[SCAN] Mg3PN3 [P63/mmc], at 4.5 GPa: volume per atom = 12.4 Å³/atom